DFT results

Compound, Space group, Case, Theory, Total magnetic moment per atom [μB/atom]
LaCoNb2O7Br, P4/mmm, biaxially strained by +1.5% in the (001) plane, TASK, 0.25